Simulation summary

* ruthenium (Ru) (P6₃/mmc), tellurium on a ruthenium site at a coherent twin boundary (CTB) on (10-12): RPBE on r2SCAN geometries (remark: not checked against measurements; the reference site may not be converged) E_seg at the tighter in-plane site of the fault, negative for binding -0.464 eV
* silicon carbide (SiC) (P6₃mc), substitutional As on the Si site at the (5,3) triple Shockley stacking fault on the (0001) plane, 4H polytype, Zhdanov numbers counted towards the Si face, charge +1: PBEsol on rescaled r2SCAN geometries (VASP) (remark: not checked against measurements; uncertain by about 0.01 eV from the potential step across the fault) energy change on moving the guest from a bulk cubic site on its lower-energy side of the polar fault to the site nearest the fault plane (negative if bound) 0.152 eV, energy change on moving the guest from a bulk cubic site on its lower-energy side of the polar fault to the lowest-energy site near the fault (negative if bound) 0.085 eV
* one zinc atom incorporated on the cobalt sublattice of CoSi at 3.0 Å below the Co/Si-terminated (100) face: RPBE on rescaled rev-vdW-DF2 geometries (remark: the same calculation in rev-vdW-DF2 missed its lab check on pure metals) E_segr from a like site at 4.3 Å depth to this site (negative if exothermic) -0.29 eV